r²SCAN+rVV10 predicts that IrF$_{3}$ (10$\bar{1}$4) on top of cubic HfO$_{2}$ (110) has a work of separation (WoS) of 3.18 J/m^2, a minimum atom–atom distance between film and substrate of 2.02 Å and an interface dipole (ID) of 2.61 eV.